Relaxed structures from a DFT study of Mn substituting for Co at the Σ9 (221)[1-10] symmetric tilt grain boundary in fluorite CoSi2

They can include metastable forms and reference structures, such as a clean host or a free molecule. Learned potentials proposed many of the starting structures, and made any amorphous part.

A slab (Co83MnSi168, net moment 2.7 μB), relaxed in r2SCAN with the first 42 atoms held:
252
Lattice="11.276 0 0 0 11.276 0 0 0 37.57" pbc="T T F"
Si 0.838 6.887 16.794
Si 4.597 6.887 16.794
Si 8.356 6.887 16.794
Si 2.748 1.218 16.913
Si 6.507 1.218 16.913
Si 10.266 1.218 16.913
Co 0.875 2.453 17.428
Co 4.633 2.453 17.428
Co 8.392 2.453 17.428
Si 2.754 3.601 17.701
Si 6.513 3.601 17.701
Si 10.271 3.601 17.701
Si 0.875 9.292 17.97
Si 4.634 9.292 17.97
Si 8.392 9.292 17.97
Co 2.731 10.625 18.199
Co 6.49 10.625 18.199
Co 10.249 10.625 18.199
Si 0.838 0.519 18.541
Si 4.596 0.519 18.541
Si 8.355 0.519 18.541
Si 1.045 6.157 19.025
Si 4.804 6.157 19.025
Si 8.562 6.157 19.025
Co 2.91 4.987 19.367
Co 6.669 4.987 19.367
Co 10.427 4.987 19.367
Si 1.008 3.654 19.596
Si 4.766 3.654 19.596
Si 8.525 3.654 19.596
Si 2.888 9.239 19.865
Si 6.646 9.239 19.865
Si 10.405 9.239 19.865
Co 1.008 8.091 20.138
Co 4.767 8.091 20.138
Co 8.525 8.091 20.138
Si 2.893 6.856 20.653
Si 6.652 6.856 20.653
Si 10.41 6.856 20.653
Si 1.044 1.249 20.772
Si 4.803 1.249 20.772
Si 8.562 1.249 20.772
Si 2.747 5.024 6.491
Si 6.506 5.024 6.491
Si 10.265 5.024 6.491
Co 0.867 6.327 6.803
Co 4.626 6.327 6.803
Co 8.385 6.327 6.803
Si 2.747 7.515 7.316
Si 6.506 7.515 7.316
Si 10.264 7.514 7.316
Si 0.867 1.931 7.374
Si 4.626 1.931 7.374
Si 8.384 1.931 7.374
Co 2.746 3.149 7.701
Co 6.504 3.149 7.701
Co 10.263 3.149 7.701
Si 0.866 4.425 8.098
Si 4.625 4.425 8.098
Si 8.384 4.425 8.098
Si 2.746 10.044 8.156
Si 6.505 10.044 8.156
Si 10.263 10.044 8.156
Co 0.866 11.248 8.526
Co 4.625 11.248 8.526
Co 8.383 11.248 8.526
Si 2.745 1.25 8.993
Si 6.504 1.25 8.993
Si 10.263 1.25 8.993
Si 0.868 6.908 9.006
Si 4.627 6.908 9.007
Si 8.386 6.908 9.007
Co 2.748 8.147 9.487
Co 6.506 8.147 9.487
Co 10.265 8.147 9.487
Si 2.745 3.777 9.894
Si 6.504 3.777 9.894
Si 10.263 3.777 9.894
Si 0.867 9.398 9.897
Si 4.625 9.398 9.897
Si 8.384 9.398 9.897
Co 0.865 5.031 10.329
Co 4.624 5.031 10.329
Co 8.383 5.031 10.329
Si 0.863 0.619 10.74
Si 4.622 0.619 10.74
Si 8.381 0.619 10.74
Si 2.743 6.263 10.802
Si 6.502 6.264 10.802
Si 10.261 6.263 10.802
Co 2.742 1.88 11.198
Co 6.5 1.879 11.198
Co 10.259 1.88 11.198
Si 0.861 3.137 11.652
Si 4.62 3.137 11.652
Si 8.378 3.137 11.652
Si 2.74 8.769 11.697
Si 6.499 8.769 11.698
Si 10.258 8.769 11.697
Co 0.862 10.028 12.105
Co 4.62 10.028 12.105
Co 8.379 10.028 12.105
Si 2.74 0.001 12.517
Si 6.499 0.001 12.517
Si 10.258 0.001 12.517
Si 0.86 5.641 12.553
Si 4.619 5.641 12.553
Si 8.377 5.641 12.553
Co 2.738 6.886 13.025
Co 6.497 6.886 13.025
Co 10.256 6.886 13.025
Si 2.738 2.519 13.41
Si 6.497 2.519 13.41
Si 10.255 2.519 13.41
Si 0.857 8.155 13.439
Si 4.616 8.155 13.439
Si 8.374 8.155 13.439
Co 0.856 3.771 13.885
Co 4.615 3.771 13.886
Co 8.374 3.771 13.886
Si 0.859 10.637 14.316
Si 4.617 10.637 14.316
Si 8.376 10.637 14.316
Si 2.734 5.017 14.365
Si 6.493 5.017 14.365
Si 10.251 5.017 14.365
Co 2.738 0.627 14.717
Co 6.497 0.627 14.717
Co 10.255 0.627 14.717
Si 0.858 1.861 15.167
Si 4.617 1.861 15.167
Si 8.375 1.861 15.167
Si 2.726 7.503 15.214
Si 6.485 7.503 15.214
Si 10.244 7.503 15.214
Co 0.852 8.763 15.685
Co 4.61 8.763 15.686
Co 8.369 8.762 15.686
Si 2.732 10.016 16.049
Si 6.491 10.015 16.049
Si 10.25 10.016 16.049
Si 0.854 4.34 16.06
Si 4.613 4.339 16.06
Si 8.372 4.339 16.06
Co 2.722 5.629 16.666
Co 6.481 5.629 16.668
Co 10.239 5.629 16.667
Co 2.922 11.268 20.894
Co 6.68 11.265 20.901
Co 10.438 11.268 20.895
Si 2.909 4.378 21.517
Si 6.668 4.377 21.517
Si 10.427 4.378 21.517
Si 1.031 9.977 21.505
Si 4.789 9.975 21.509
Si 8.549 9.975 21.509
Co 1.033 3.127 21.885
Co 4.792 3.126 21.88
Co 8.55 3.125 21.88
Si 2.918 1.865 22.348
Si 6.676 1.864 22.349
Si 10.435 1.865 22.348
Si 1.027 7.498 22.397
Si 4.784 7.497 22.399
Si 8.546 7.497 22.399
Co 2.906 6.263 22.849
Co 6.666 6.264 22.848
Co 10.426 6.264 22.849
Si 6.672 10.648 23.203
Si 2.912 10.65 23.198
Si 10.432 10.65 23.198
Si 1.029 4.999 23.264
Si 4.787 5 23.25
Si 8.548 5 23.25
Co 1.035 9.406 23.676
Co 4.79 9.402 23.685
Co 8.555 9.403 23.685
Si 1.037 2.522 24.133
Si 4.794 2.516 24.126
Si 8.555 2.516 24.127
Si 2.91 8.149 24.17
Si 10.435 8.15 24.17
Si 6.673 8.153 24.161
Co 2.915 1.246 24.531
Co 6.675 1.246 24.535
Co 10.435 1.246 24.532
Si 4.795 0.002 25.01
Si 8.555 0.002 25.01
Si 2.914 5.642 25.046
Si 6.674 5.641 25.047
Si 10.434 5.643 25.046
Si 1.037 11.272 25.016
Co 1.037 4.398 25.487
Co 4.795 4.395 25.462
Co 8.556 4.395 25.463
Si 2.919 3.13 25.858
Si 6.676 3.132 25.858
Si 10.433 3.129 25.858
Si 1.038 8.775 25.902
Si 4.79 8.764 25.917
Si 8.561 8.765 25.918
Co 2.905 7.508 26.388
Co 6.677 7.51 26.376
Co 10.449 7.509 26.387
Si 2.917 0.613 26.753
Si 6.678 0.627 26.762
Si 10.441 0.614 26.755
Si 4.794 6.258 26.83
Si 8.561 6.258 26.83
Si 1.039 6.245 26.875
Co 1.042 10.652 27.241
Co 4.801 10.663 27.232
Co 8.559 10.664 27.231
Si 1.044 3.755 27.693
Si 4.8 3.762 27.669
Si 8.562 3.762 27.669
Si 2.925 9.413 27.683
Si 6.681 9.415 27.666
Si 10.435 9.414 27.682
Co 2.924 2.489 28.041
Co 10.441 2.491 28.042
Co 6.682 2.519 28.059
Si 1.044 1.268 28.557
Si 4.806 1.269 28.552
Si 8.559 1.27 28.551
Si 2.917 6.912 28.587
Si 6.68 6.894 28.586
Si 10.442 6.916 28.587
Co 4.794 5.623 29.051
Co 8.566 5.624 29.051
Si 6.681 4.401 29.426
Mn 1.038 5.538 29.391
Si 3.06 4.261 29.516
Si 10.294 4.258 29.524
Si 1.043 10.078 29.469
Si 4.806 10.084 29.467
Si 8.554 10.085 29.466
Co 2.938 8.804 29.888
Co 6.68 8.813 29.861
Co 10.421 8.808 29.887
Si 6.681 1.923 30.242
Si 4.829 7.597 30.194
Si 8.533 7.598 30.193
Si 2.923 1.903 30.263
Si 10.441 1.904 30.266
Si 1.041 7.726 30.366
Co 1.044 0.686 30.753
Co 4.81 0.704 30.761
Co 8.551 0.705 30.759
Si 2.93 10.694 31.081
Si 6.681 10.683 31.073
Si 10.433 10.697 31.08

A slab (Co83MnSi168, net moment 3 μB), relaxed in r2SCAN with the first 42 atoms held:
252
Lattice="11.276 0 0 0 11.276 0 0 0 37.57" pbc="T T F"
Si 0.838 6.887 16.794
Si 4.597 6.887 16.794
Si 8.356 6.887 16.794
Si 2.748 1.218 16.913
Si 6.507 1.218 16.913
Si 10.266 1.218 16.913
Co 0.875 2.453 17.428
Co 4.633 2.453 17.428
Co 8.392 2.453 17.428
Si 2.754 3.601 17.701
Si 6.513 3.601 17.701
Si 10.271 3.601 17.701
Si 0.875 9.292 17.97
Si 4.634 9.292 17.97
Si 8.392 9.292 17.97
Co 2.731 10.625 18.199
Co 6.49 10.625 18.199
Co 10.249 10.625 18.199
Si 0.838 0.519 18.541
Si 4.596 0.519 18.541
Si 8.355 0.519 18.541
Si 1.045 6.157 19.025
Si 4.804 6.157 19.025
Si 8.562 6.157 19.025
Co 2.91 4.987 19.367
Co 6.669 4.987 19.367
Co 10.427 4.987 19.367
Si 1.008 3.654 19.596
Si 4.766 3.654 19.596
Si 8.525 3.654 19.596
Si 2.888 9.239 19.865
Si 6.646 9.239 19.865
Si 10.405 9.239 19.865
Co 1.008 8.091 20.138
Co 4.767 8.091 20.138
Co 8.525 8.091 20.138
Si 2.893 6.856 20.653
Si 6.652 6.856 20.653
Si 10.41 6.856 20.653
Si 1.044 1.249 20.772
Si 4.803 1.249 20.772
Si 8.562 1.249 20.772
Si 2.748 5.024 6.491
Si 6.506 5.024 6.491
Si 10.265 5.024 6.491
Co 0.868 6.328 6.803
Co 4.626 6.328 6.803
Co 8.385 6.328 6.803
Si 2.747 7.515 7.316
Si 6.506 7.515 7.316
Si 10.265 7.515 7.316
Si 0.867 1.932 7.374
Si 4.626 1.932 7.374
Si 8.385 1.932 7.374
Co 2.746 3.15 7.702
Co 6.505 3.15 7.702
Co 10.263 3.15 7.702
Si 0.867 4.426 8.098
Si 4.625 4.426 8.098
Si 8.384 4.426 8.098
Si 2.746 10.045 8.156
Si 6.505 10.045 8.156
Si 10.263 10.045 8.156
Co 0.866 11.248 8.527
Co 4.625 11.248 8.527
Co 8.383 11.248 8.527
Si 2.746 1.25 8.993
Si 6.504 1.25 8.993
Si 10.263 1.25 8.993
Si 0.869 6.908 9.007
Si 4.627 6.908 9.007
Si 8.386 6.908 9.007
Co 2.748 8.148 9.487
Co 6.506 8.148 9.487
Co 10.265 8.148 9.487
Si 2.745 3.778 9.895
Si 6.504 3.778 9.895
Si 10.263 3.778 9.894
Si 0.867 9.398 9.897
Si 4.625 9.398 9.897
Si 8.384 9.398 9.897
Co 0.865 5.031 10.329
Co 4.624 5.031 10.329
Co 8.383 5.031 10.329
Si 0.864 0.62 10.741
Si 4.622 0.62 10.741
Si 8.381 0.62 10.741
Si 2.744 6.264 10.802
Si 6.502 6.264 10.802
Si 10.261 6.264 10.802
Co 2.742 1.88 11.198
Co 6.5 1.88 11.198
Co 10.259 1.88 11.198
Si 0.861 3.137 11.652
Si 4.62 3.137 11.652
Si 8.379 3.137 11.652
Si 2.74 8.77 11.698
Si 6.499 8.77 11.698
Si 10.258 8.77 11.698
Co 0.862 10.028 12.105
Co 4.62 10.028 12.105
Co 8.379 10.028 12.105
Si 2.741 0.001 12.517
Si 6.499 0.001 12.517
Si 10.258 0.001 12.517
Si 0.86 5.641 12.553
Si 4.619 5.641 12.553
Si 8.377 5.641 12.553
Co 2.739 6.886 13.026
Co 6.497 6.886 13.026
Co 10.256 6.886 13.026
Si 2.738 2.519 13.41
Si 6.497 2.519 13.41
Si 10.255 2.519 13.41
Si 0.857 8.155 13.439
Si 4.616 8.155 13.439
Si 8.374 8.155 13.439
Co 0.857 3.772 13.886
Co 4.615 3.772 13.886
Co 8.374 3.772 13.886
Si 0.859 10.637 14.316
Si 4.617 10.637 14.316
Si 8.376 10.637 14.316
Si 2.734 5.017 14.365
Si 6.493 5.017 14.365
Si 10.251 5.017 14.365
Co 2.738 0.627 14.717
Co 6.497 0.627 14.717
Co 10.255 0.627 14.717
Si 0.858 1.861 15.167
Si 4.617 1.861 15.167
Si 8.375 1.861 15.167
Si 2.726 7.503 15.214
Si 6.485 7.503 15.214
Si 10.244 7.503 15.214
Co 0.851 8.762 15.686
Co 4.61 8.762 15.686
Co 8.369 8.762 15.686
Si 2.732 10.016 16.049
Si 6.491 10.016 16.049
Si 10.25 10.016 16.049
Si 0.854 4.339 16.06
Si 4.613 4.34 16.06
Si 8.372 4.34 16.06
Co 2.722 5.629 16.669
Co 6.481 5.629 16.668
Co 10.239 5.629 16.668
Co 2.921 11.266 20.895
Co 6.68 11.267 20.899
Co 10.439 11.266 20.896
Si 2.911 4.378 21.518
Si 6.668 4.378 21.518
Si 10.426 4.378 21.518
Si 1.032 9.977 21.512
Si 4.79 9.978 21.507
Si 8.549 9.977 21.507
Co 1.033 3.126 21.878
Co 4.792 3.124 21.88
Co 8.55 3.124 21.88
Si 2.918 1.864 22.349
Si 10.436 1.864 22.35
Si 6.677 1.865 22.354
Si 1.027 7.505 22.402
Si 4.787 7.5 22.4
Si 8.544 7.5 22.4
Co 2.907 6.267 22.847
Co 6.666 6.265 22.849
Co 10.425 6.267 22.848
Si 1.03 5.002 23.245
Si 4.788 4.999 23.249
Si 8.548 5 23.25
Si 2.914 10.655 23.2
Si 6.673 10.655 23.201
Si 10.431 10.655 23.201
Co 1.036 9.415 23.694
Co 4.794 9.41 23.682
Co 8.553 9.41 23.682
Si 1.038 2.513 24.124
Si 4.796 2.514 24.127
Si 8.556 2.515 24.128
Si 2.914 8.158 24.156
Si 6.673 8.156 24.157
Si 10.432 8.158 24.157
Co 2.916 1.245 24.535
Co 6.676 1.246 24.543
Co 10.436 1.245 24.535
Si 1.038 0 25.043
Si 4.794 0.002 25.017
Si 8.558 0.002 25.017
Si 2.919 5.64 25.048
Si 6.676 5.64 25.049
Si 10.432 5.64 25.048
Co 1.039 4.391 25.451
Co 4.8 4.389 25.459
Co 8.555 4.39 25.46
Si 2.919 3.129 25.866
Si 6.678 3.129 25.875
Si 10.436 3.13 25.867
Si 1.039 8.793 25.932
Si 4.797 8.774 25.915
Si 8.558 8.774 25.915
Co 2.919 7.52 26.365
Co 6.679 7.52 26.37
Co 10.438 7.52 26.365
Si 2.919 0.626 26.753
Si 6.68 0.622 26.767
Si 10.439 0.626 26.753
Si 1.04 6.258 26.813
Si 4.799 6.257 26.823
Si 8.559 6.257 26.825
Co 4.796 10.665 27.243
Co 8.566 10.665 27.243
Co 1.043 10.685 27.295
Si 1.043 3.76 27.658
Si 4.798 3.753 27.665
Si 8.563 3.753 27.665
Si 2.921 9.403 27.679
Si 6.682 9.415 27.674
Si 10.441 9.403 27.68
Co 2.915 2.497 28.061
Co 6.682 2.501 28.087
Co 10.448 2.497 28.061
Si 1.044 1.288 28.626
Si 4.799 1.268 28.56
Si 8.567 1.268 28.56
Si 2.921 6.886 28.572
Si 6.681 6.886 28.575
Si 10.441 6.886 28.571
Co 1.043 5.603 29.02
Co 4.798 5.606 29.037
Co 8.564 5.606 29.038
Si 2.921 4.396 29.425
Si 6.681 4.4 29.407
Si 10.443 4.396 29.424
Si 1.044 10.078 29.526
Si 4.798 10.064 29.469
Si 8.566 10.063 29.469
Co 2.917 8.779 29.873
Co 6.682 8.796 29.866
Co 10.447 8.779 29.874
Si 1.045 7.547 30.174
Si 4.804 7.57 30.182
Si 8.561 7.57 30.183
Si 6.683 1.858 30.262
Si 2.982 2 30.266
Si 10.384 1.998 30.265
Co 4.777 0.687 30.763
Co 8.587 0.686 30.762
Si 6.683 10.691 31.069
Mn 1.045 0.851 31.227
Si 2.976 10.582 31.158
Si 10.389 10.583 31.158
